First-principles data

Crystal; Space group; System; Method; Result
ScInSi2O7; #74; -3% biaxial (001) strain at constant perpendicular cell length; DFT (r2SCAN); "average nearest-neighbour interatomic distance 1.815 Å; minimum first-shell distance around Si 1.732 Å; first-shell Si bond distance (max.) 1.767 Å"
HfCuGa; #62; fixed HfCuSi cell; DFT (r2SCAN); "average nearest-neighbour interatomic distance 2.481 Å; ⟨dNN⟩ (Ga site, 9-fold coordination) 2.606 Å"
IrSi2; #225; fixed CoSi2 cell; DFT (r2SCAN); "average nearest-neighbour interatomic distance 2.301 Å; ⟨dNN⟩ (Ir site, 8-fold coordination) 2.301 Å"
Ca3Mg2Au2P4; #164; under +3.6% shear between [0001] and [1-100]; DFT (r2SCAN); "average nearest-neighbour interatomic distance 2.643 Å; minimum first-shell distance around P 2.447 Å; first-shell P bond distance (max.) 3.059 Å"